DFT (LDA) run on La3GaO (#221) finished: ΔEf = -1.55 eV atom⁻¹
DFT (PBEsol) run on Ti2AuC (P63/mmc) finished: cell volume per atom = 13.5 Å3/atom
DFT (r2SCAN) run on ScFe (#221) finished: N(E) within ~0.2 eV of EF = 1.485 states/eV per atom, mean Fermi velocity ⟨vF⟩ = 3.007 10⁵ m/s, spin polarisation near the Fermi level = -65.27 %, maximum local spin moment = 2.645 Bohr magnetons
MACE-MPA-0 (machine-learned potential) run on L12 ZrPt3, +1.5% biaxial strain in the (001) plane finished: E(ε) − E(0) = 7.245 meV per atom, ⟨σ∥⟩ (tension positive) = 4.507 GPa
TASK run on VCo3Al2 (#123), -2.4% uniaxial strain along [001] finished: magnetic moment = 0.37 Bohr magnetons per atom
DFT (PBEsol) run on TaRhNi2 (#123) finished: bulk modulus B = 259 GPa
PET-OMat-S (machine-learned potential) run on Si4Ge3Sn (#6) finished: ΔEf = 0.07 eV atom⁻¹
hybrid DFT (HSE06) run on tetragonal AgInS2, +1.5% shear strain between [100] and [001] (remark: without LO-TO splitting) finished: highest-frequency Γ mode without LO–TO splitting = 331 cm-1